{"formula": "Mo-Mn-Co compound MoMnCo₂", "sg": "P4/mmm", "case": "neutral H interstitial, 32 atoms per supercell", "xc": "r2SCAN+rVV10", "remark": "doubtful", "DOS within ~0.4 eV of EF [states/eV per atom]": 0.675, "spin polarization near EF [%]": 5.12, "total spin moment per cell [μB]": 1.096, "largest local magnetic moment (spin contribution) [μB]": 3.232}
{"formula": "Zr-Co-Pt compound Zr₄CoPt", "sg": "P4/mcc", "case": "(1 0 1) face, thickness t = 6.2 Å", "xc": "PBEsol", "E_surf [J m⁻²]": 1.95}
{"formula": "Sn₂Si₂CGe₃", "sg": "Cmm2", "case": "neutral vacancy on the C sublattice (next to 4 Sn), pure-element reservoirs, 32-atom supercell", "xc": "r2SCAN", "formation enthalpy [eV]": -0.85}
{"formula": "Ta-W-Mo compound TaW₂Mo", "sg": "Imm2", "case": "neutral vacancy on the Ta sublattice, 36 atoms per supercell", "xc": "HSE06", "DOS within ~0.4 eV of EF [states/eV per atom]": 0.420}
{"formula": "Nb₄C₂SiGe", "sg": "P6̄m2", "xc": "PBEsol", "DOS within ~0.4 eV of EF [states/eV per atom]": 0.396}
{"formula": "Au2GeO3", "sg": "Cc", "xc": "HSE06", "calculated band-gap energy [eV]": 1.59}
{"formula": "titanium molybdenum chromium nitride TiMo₆CrN₈", "sg": "P1̄", "case": "neutral C interstitial, 32 atoms per supercell", "xc": "r2SCAN", "maximum atomic displacement in the host lattice [Å]": 0.851}
{"formula": "magnesium cadmium telluride MgCd₃Te₄", "sg": "Pmm2", "case": "Hg substitutional on Cd (site 1 of 2), 1-in-12 replacement", "xc": "MACE-MPA-0+D3(BJ) (machine-learned potential)", "substitution energy [eV]": 0.53}
{"formula": "IrPt", "sg": "P4/nmm", "case": "Rh substituting for Ir, 1 in 16", "xc": "r2SCAN+SOC", "remark": "doubtful: the average over energy may be far from the value at the Fermi level itself, and can even change the other way", "DOS within ~0.4 eV of EF [states/eV per atom]": 1.096}
{"formula": "niobium iron germanide NbFeGe", "sg": "Pnma", "case": "(0 1 0) face, thickness t = 7.6 Å", "xc": "vdW-DF", "remark": "doubtful: it includes the strain energy of another functional's geometry", "E_surf [J m⁻²]": 1.75}
{"formula": "BaCoP2O7", "sg": "P-1", "case": "Ge substituting for P (site 1 of 2), 1 in 12", "xc": "PBEsol", "substitution energy [eV]": 3.04}
{"formula": "Y-Pt-Ag compound YPtAg", "sg": "Cmcm", "xc": "r2SCAN", "volume [Å^3/atom]": 20.4}
{"formula": "SrAg4Ge2", "sg": "Cmmm", "case": "(100) surface, 8.8 Å film", "xc": "r2SCAN", "remark": "doubtful", "DOS within ~0.2 eV of EF [states/eV per atom]": 0.370}
{"formula": "V₄SiSb₂", "sg": "I4/mcm", "xc": "HSE06", "DOS within ~0.4 eV of EF [states/eV per atom]": 0.572}
{"formula": "niobium nickel phosphide Nb₄NiP", "sg": "P4/mcc", "case": "neutral P-on-Ni antisite defect, 24 atoms per supercell", "xc": "r2SCAN", "mean outward relaxation of the nearest neighbours around the defect [Å]": 0.008, "maximum atomic displacement in the host lattice [Å]": 0.017}
{"formula": "Pt₂TaSSe₅", "sg": "Cm", "case": "neutral vacancy on the Se sublattice (site 1 of 5), 36 atoms per supercell", "xc": "BEEF-vdW", "remark": "doubtful: the average over energy may be far from the value at the Fermi level itself, and can even change the other way", "DOS within ~0.4 eV of EF [states/eV per atom]": 0.294}
{"formula": "V4CoRh5Pt2", "sg": "C2/m", "xc": "optPBE-vdW", "volume [Å^3/atom]": 13.8}
{"formula": "Ba3RuPd4Au4", "sg": "P2", "xc": "HSE06", "formation energy per atom [eV/atom]": -0.43}
{"formula": "KRbC₂O₂", "sg": "Cmcm", "xc": "HSE06", "mean separation ⟨d⟩ between rubidium and its 9 closest neighbors [Å]": 2.985}
{"formula": "Ru-Pt-Ni-Al compound RuPt₂NiAl₄", "sg": "I4/mmm", "case": "neutral Ru-on-Al antisite defect, 32 atoms per supercell", "xc": "r2SCAN", "mean outward relaxation of the nearest neighbours around the defect [Å]": 0.012, "maximum atomic displacement in the host lattice [Å]": 0.229}
{"formula": "wurtz-stannite CdCu₂SiSe₄", "case": "Te substitutional on Cu, 1-in-8 replacement", "xc": "MACE-MPA-0+D3(BJ) (machine-learned potential)", "substitution energy [eV]": 1.61}
{"formula": "lanthanum rhodium palladium silicide LaRhPdSi₂", "sg": "I4̄m2", "case": "neutral vacancy on the Pd sublattice, 25 atoms per supercell", "xc": "r2SCAN", "mean outward relaxation of the nearest neighbours around the defect [Å]": -0.141, "maximum atomic displacement in the host lattice [Å]": 0.151}
{"formula": "Al₂MgO₄ spinel", "case": "Mo substitutional on Al, 1-in-16 replacement", "xc": "HSE06", "remark": "doubtful: two programs disagree under PBEsol", "largest local magnetic moment (spin contribution) [μB]": 1.927}
{"formula": "scandium palladium arsenide Sc₅Pd₂As", "sg": "Fmmm", "case": "neutral vacancy on the As sublattice, 32 atoms per supercell", "xc": "PBEsol", "DOS within ~0.4 eV of EF [states/eV per atom]": 1.039}